Simulation summary

Q: What does GGA-PBE give for NbTaScYO8 in #3?
A: The theoretical band gap is 3.73 eV.

Task: estimate the HSE result for SnO2 in P6222.
Answer: theoretical band gap 3.44 eV
Measurements on SnO2 (P42/mnm) find a band gap of 3.47 eV (298 K).

Task: estimate the GGA-PBEsol result for a sheet of Hf4PtS8Se2.
Answer: theoretical band gap 0.97 eV

Q: What does GGA-PBEsol give for NaAlGe in P4/nmm?
A: The theoretical band gap is 0.00 eV.

Task: estimate the WC result for a (11-20) film of HfB2 (about 8 Å thick).
Answer: theoretical band gap 0.00 eV

Q: What does RPBE give for the (1 0 0) face of PtCoFe in #44 (slab thickness = 6.6 Å)?
A: The theoretical band gap is 0.00 eV.

Task: estimate the HSE result for the (1 0 0) face of ordered Si0.5Sn0.5 in #51 (H-terminated 4.1 Å slab).
Answer: theoretical band gap 2.54 eV

Q: What does GGA-PBE give for HfTi3O8 in P1?
A: The theoretical band gap is 2.34 eV.